Computed values

DFT-r2SCAN gives Ni₂LaSi (space group R-3m, #166) a spin polarisation of the current, negative for the minority spin of 0.00 %, a lowest plasma frequency of any direction of 3.19 eV, a highest plasma frequency of any direction of 5.61 eV, a resistivity times mean free path of 11.9 10⁻¹⁶ Ω m², a resistivity times mean free path, along the best axis of 9.4 10⁻¹⁶ Ω m² and a resistivity times mean free path, along the worst axis of 25.9 10⁻¹⁶ Ω m².
DFT-r2SCAN predicts that D023 hafnium trialuminide (space group I4/mmm, #139) has a spin polarisation of the current, negative for the minority spin of 0.00 %, a lowest plasma frequency of any direction of 3.67 eV, a highest plasma frequency of any direction of 5.08 eV, a resistivity times mean free path of 17.8 10⁻¹⁶ Ω m², a resistivity times mean free path, along the best axis of 15.0 10⁻¹⁶ Ω m² and a resistivity times mean free path, along the worst axis of 28.9 10⁻¹⁶ Ω m².